Relaxed structures from a DFT study of the ligand transfer F* + TiCl4 → Cl* + TiFCl3, which hands Cl to a top Hf atom (originally bonded to 5 F and 3 O) on fluorinated monoclinic HfO2(-111), with 18.3 F per nm²

They can include metastable forms and reference structures, such as a clean host or a free molecule. Learned potentials proposed many of the starting structures, and made any amorphous part.

A slab (Cl4F48Hf36O48Ti), relaxed in r2SCAN+rVV10 with the first 48 atoms held:
137
Lattice="11.8704 0 0 -4.9449 11.0328 0 0 0 27.5" pbc="T T F"
F 9.338 1.95 6.002
F 3.736 5.632 6
F -1.868 9.308 6
F 6.496 1.331 6.55
F 0.893 5.012 6.549
F 7.156 8.689 6.55
F 2.478 2.904 6.79
F 8.741 6.584 6.793
F 3.136 10.257 6.793
F -0.059 2.375 6.91
F 6.208 6.051 6.912
F 0.603 9.726 6.913
F 7.902 3.656 7.112
F 2.297 7.333 7.113
F -3.308 11.009 7.113
F 10.588 0.273 7.436
F 4.982 3.952 7.436
F -0.624 7.63 7.437
O 4.238 0.622 7.831
Hf 9.644 2.478 7.787
O -1.368 4.301 7.831
Hf 4.039 6.155 7.787
O 4.898 7.978 7.832
Hf -1.566 9.832 7.786
Hf 6.326 0.195 8.047
Hf 0.721 3.875 8.045
Hf 6.986 7.552 8.046
Hf 3.796 2.488 8.232
Hf -1.809 6.166 8.234
Hf 4.457 9.844 8.233
F 8.348 0.873 8.5
F 2.743 4.551 8.499
F -2.862 8.229 8.502
Hf 0.484 0.349 8.714
Hf 6.749 4.027 8.713
Hf 1.143 7.705 8.713
F 1.806 2.053 8.871
O 5.873 2.157 8.941
F 8.072 5.729 8.873
O 0.267 5.835 8.941
F 2.467 9.407 8.875
O 6.533 9.512 8.942
O -0.677 2.062 9.205
O 5.588 5.74 9.205
O -0.017 9.419 9.206
O 8.494 3.226 9.455
O 2.889 6.904 9.455
O -2.716 10.583 9.456
O 3.814 2.887 10.177
O -1.785 6.604 10.162
O 4.46 10.248 10.206
O 6.631 0.2 10.539
O 0.987 3.891 10.477
O 7.256 7.578 10.516
O 0.208 0.256 10.82
O 6.476 3.901 10.813
O 0.877 7.619 10.822
Hf 5.507 1.971 11.121
Hf -0.135 5.665 11.125
O -1.424 4.095 11.224
Hf 6.143 9.351 11.16
O 4.214 0.434 11.292
Hf -0.298 2.327 11.284
Hf 5.971 5.988 11.262
O 4.874 7.764 11.318
Hf 0.399 9.678 11.32
O 9.628 1.671 11.537
Hf 8.537 3.451 11.484
O 4.001 5.362 11.457
Hf 2.917 7.145 11.502
O -1.554 9.061 11.514
Hf -2.67 10.837 11.492
Hf 2.754 3.814 11.693
Hf -2.825 7.49 11.706
Hf 8.405 0.062 11.822
O 8.022 5.509 11.927
O 1.761 1.864 11.96
O 2.445 9.166 12.076
O 1.614 5.58 12.338
O 7.246 1.876 12.423
O -3.923 9.302 12.357
O 4.489 2.941 12.665
O -1.227 6.485 12.666
O 5.092 10.181 12.733
O -0.211 2.759 13.311
O 5.922 6.027 13.318
O 0.507 10.059 13.347
O 2.589 0.096 13.618
O 8.788 3.668 13.601
O 3.249 7.246 13.6
O 2.39 3.662 13.837
O 8.542 7.268 13.758
F 0.161 0.121 13.985
Hf 1.447 1.829 14.031
Hf 7.72 5.418 13.994
F 0.7 7.43 13.979
O 3.029 10.908 14.055
Hf 2.131 9.028 14.187
F 6.283 8.462 14.279
F 5.419 1.37 14.4
O -1.487 8.93 14.431
F 6.432 3.67 14.474
F -0.136 5.059 14.481
O 9.745 1.514 14.576
Hf 7.723 1.885 14.559
Hf 1.951 5.677 14.604
Hf -3.548 9.262 14.602
Hf 4.346 3.319 14.657
Hf -1.322 7.011 14.718
Hf 5.212 10.645 14.875
O 3.972 5.215 15.035
Hf 4.919 6.975 14.989
Hf -0.716 10.718 14.953
Hf -1.378 3.364 15.084
F 4.046 8.956 15.185
F 9.409 5.376 15.33
F 3.1 1.827 15.367
F 0.3 2.112 15.672
F 6.732 6.049 15.654
F 0.925 9.597 15.731
F 2.333 7.331 15.78
F 8.568 3.15 15.97
F -3.016 7.888 16.023
F 6.886 9.928 15.966
F -2.562 10.493 15.983
F 1.696 4.651 16.187
F 6.921 1.324 16.299
F -0.271 6.919 16.302
F 5.026 3.014 16.516
F 4.618 0.423 16.785
F -0.985 3.871 16.848
F 4.929 7.273 16.847
Cl 9.465 0.025 17.102
Ti 5.709 1.666 18.026
Cl 7.078 3.222 18.712
Cl 1.557 10.948 19.048
Cl 3.908 2.111 19.172
